Within r2SCAN meta-GGA, CsVOBr2Cl2 [C2] (remark: doubtful) is found to have a mean electronic relative permittivity of 3.313 and a long-wavelength refractive index (mean over directions) of 1.820.
Within r2SCAN meta-GGA, Ba4S7SeSi2 [P1] is found to have a mean electronic relative permittivity of 4.503 and a long-wavelength refractive index (mean over directions) of 2.122.
Within DFT (PBEsol), Al2Cu2SSe3 [Pm] is found to have a mean electronic relative permittivity of 5.585 and a long-wavelength refractive index (mean over directions) of 2.363.
AlGa3Mg2O8 [R-3m] was studied in DFT (PBEsol), where its mean electronic relative permittivity equals 3.586, its long-wavelength refractive index (mean over directions) equals 1.893 and its birefringence (extraordinary less ordinary index) equals -0.029.
AsCa4ClSSe [I-4m2] was studied in DFT (PBEsol) (remark: doubtful), where its mean electronic relative permittivity equals 6.180 and its long-wavelength refractive index (mean over directions) equals 2.486.
SnSi2Ge3N8 [Pm] was studied in r2SCAN+D3(BJ)-ATM, where its mean electronic relative permittivity equals 4.668 and its long-wavelength refractive index (mean over directions) equals 2.161.
AgCd2InS4 [I-42m] (-3% biaxial strain in the (001) plane) was studied in HLE16, where its mean electronic relative permittivity equals 4.569 and its long-wavelength refractive index (mean over directions) equals 2.138.
Cs2Ge2O3 [R-3m] was studied in DFT-LDA (remark: doubtful), where its mean electronic relative permittivity equals 4.952 and its long-wavelength refractive index (mean over directions) equals 2.225.
Within r2SCAN meta-GGA, ScAl4Sb5 [I-4] is found to have a mean electronic relative permittivity of 10.24 and a long-wavelength refractive index (mean over directions) of 3.199.
Within DFT (PBEsol), CaCl2Cs2I2 [I4/mmm] is found to have a mean electronic relative permittivity of 3.118, a long-wavelength refractive index (mean over directions) of 1.766 and a birefringence (extraordinary less ordinary index) of 0.024.
Within EV93, Hf3P4Rh4Ti [P-43m] (remark: doubtful) is found to have a mean electronic relative permittivity of 15.78 and a long-wavelength refractive index (mean over directions) of 3.973.
Hg2Mg3S6Zn [P3m1] was studied in DFT (PBEsol) (remark: doubtful), where its mean electronic relative permittivity equals 6.294 and its long-wavelength refractive index (mean over directions) equals 2.509.
Within AK13, CdGeTeO6 [P312] is found to have a mean electronic relative permittivity of 3.490, a long-wavelength refractive index (mean over directions) of 1.868 and a birefringence (extraordinary less ordinary index) of -0.156.
BeZn2STeSe [C2] was studied in DFT (PBEsol), where its mean electronic relative permittivity equals 7.279 and its long-wavelength refractive index (mean over directions) equals 2.698.
CsIrSe2 [P63/mmc] was studied in DFT (PBEsol) (remark: doubtful), where its mean electronic relative permittivity equals 11.02 and its long-wavelength refractive index (mean over directions) equals 3.320.
Br6InNaSr2 [R3] was studied in DFT (PBEsol), where its mean electronic relative permittivity equals 3.365, its long-wavelength refractive index (mean over directions) equals 1.834 and its birefringence (extraordinary less ordinary index) equals -0.025.